ordered Sn0.25Ge0.125Si0.625 (space group Pm, #6), neutral native silicon interstitial (Si_i), 32-atom host supercell, chemical potentials taken from the elemental phases by LDA → formation enthalpy 2.31 eV